Simulation summary

* adsorbed H atom on the (0001) surface of Ru precovered with 1.3 CF3C(O)CHC(O)CF3 per nm², 1.59 nm² cell, hfac: hexafluoroacetylacetonate: RPBE//rev-vdW-DF2 (remark: the same calculation in rev-vdW-DF2 missed its lab check on clean surfaces; the clean surface's cell may differ in width) coverage-induced change in adsorption energy from the clean surface (positive if weaker) 0.01 eV
* Mo(PhEt)2 adsorbed on Mo(321) precovered with 7.8 O per nm², 1.67 nm² cell, PhEt: ethylbenzene: rev-vdW-DF2 (remark: this method missed its lab check on clean surfaces; a pose with a barely broken bond is lower; an adsorbate's ring lies on the surface, and has nearly left its metal; an adsorbed state may be short-lived; it binds differently on the clean surface) coverage-induced change in adsorption energy from the clean surface (positive if weaker) 3.28 eV